Q: What does HSE give for an Al vacancy near the Si₃N₄/Al₀.₂₅Ga₀.₇₅N interface, polar faces of Al₀.₂₅Ga₀.₇₅N (3.9 Å into the Al₀.₂₅Ga₀.₇₅N from interface 2 (N-face (0001̄) Al₀.₂₅Ga₀.₇₅N against Si₃N₄), site bonded to 4 N) (remark: one site in one model; this method missed its lab check)?
A: The Fermi contact coupling of 14N at the atom carrying the most spin, charge state -1 is 18.0 MHz.

Task: estimate the HSE result for N replacing O near the interface of an amorphous HfO₂ layer on amorphous InGa₃Zn₂O₈ (a-InGa₃Zn₂O₈ side, 0.6 Å from interface 1, local coordination 1 Ga + 1 Hf + 1 Zn) (remark: one site in one model; this method missed its lab check).
Answer: Fermi contact coupling of 14N at the atom carrying the most spin, charge state +4 49.9 MHz

Task: estimate the HSE result for an Al vacancy near the interface of pseudomorphic Al0.25Ga0.75N on GaN(0001) (1.6 Å into the Al0.25Ga0.75N from interface 1, the Ga face, (0001), of GaN against Al0.25Ga0.75N, at a site bonded to 4 N) (remark: one site in one model; this method missed its lab check).
Answer: Fermi contact coupling of 14N at the atom carrying the most spin, charge state -2 37.9 MHz

Q: What does HSE give for substitutional nitrogen (N_O) with additional hydrogen near the a-Al₂O₃/a-InGaZn₄O₇ heterointerface (2.2 Å from interface 1 on the amorphous InGaZn₄O₇ side) (remark: one site in one model; the passivant doesn't stay bonded at the defect; this method missed its lab check)?
A: The Fermi contact coupling of 14N at the atom carrying the most spin, charge state +3 is 35.5 MHz.

Q: What does HSE give for an N dangling bond (backed by three Ga) with added F near the interface of Al2O3 on GaN(0001) (1.3 Å into the GaN from interface 2, the N face, (000-1), of GaN against Al2O3) (remark: one site in one model; the passivant doesn't stay bonded at the defect; the defect moves or rebonds away from this site; this method missed its lab check)?
A: The Fermi contact coupling of 14N at the atom carrying the most spin, charge state -1 is 36.2 MHz.

Q: What does HSE give for N replacing O near the interface of an amorphous HfO₂ layer on amorphous InGaZn₄O₇ (4-coordinated site (all Hf) in amorphous HfO₂, 5.5 Å away from interface 2) (remark: one site in one model; this method missed its lab check)?
A: The Fermi contact coupling of 14N at the atom carrying the most spin, charge state +2 is 31.9 MHz.

Q: What does HSE give for an Al vacancy near the SiO₂/Al₀.₂₅Ga₀.₇₅N interface, polar faces of Al₀.₂₅Ga₀.₇₅N (IF 1, metal-face (0001) Al₀.₂₅Ga₀.₇₅N against SiO₂, depth 3.1 Å in Al₀.₂₅Ga₀.₇₅N, NN: 4 N) (remark: one site in one model; this method missed its lab check)?
A: The Fermi contact coupling of 14N at the atom carrying the most spin, charge state -1 is 15.0 MHz.

Task: estimate the HSE result for N replacing O near the interface of an amorphous Al₂O₃ layer on amorphous InGa₃Zn₂O₈ (a-InGa₃Zn₂O₈ side, 0.2 Å from interface 1, local coordination 1 Al + 1 Ga + 1 Zn) (remark: one site in one model; this method missed its lab check).
Answer: Fermi contact coupling of 14N at the atom carrying the most spin, charge state +2 29.1 MHz

Task: estimate the HSE result for Ga on Si's site near the interface of Si3N4 on the polar faces of GaN (5.0 Å into the amorphous Si3N4 from interface 2, the N face, (000-1), of GaN against Si3N4, at a site bonded to 4 N) (remark: one site in one model; this method missed its lab check).
Answer: Fermi contact coupling of 14N at the atom carrying the most spin, charge state 0 20.8 MHz